[r²SCAN] amorphous InGaZnO4 quenched at 270 K/ps, Ga atom (bonded to 5 O; 3.64 Å from the defect) at an O vacancy (charge +2; the missing O was bonded to 2 In and 2 Zn; nearest metals Zn at 1.6 Å, Zn at 1.9 Å, In at 2.5 Å, In at 2.6 Å and Ga at 3.0 Å) (remark: such values missed their lab check; a learned potential made the glass; includes a lasting rearrangement of the glass): ⁷¹Ga quadrupolar coupling constant C_Q = -14.8 MHz, ηQ = 0.89